r²SCAN gives the Ag impurity in Cu a concentration derivative of the stacking fault energy of -1.00 mJ/m² per at.%, a pure-metal stacking-fault energy of 51.1 mJ/m² and a misfit volume ΔV of 6.21 Å3.